Within DFT-r2SCAN, Mn₆Mo₆P₇ (P6̄) is found to have a magnetic moment per atom of 0.06 Bohr magnetons per atom.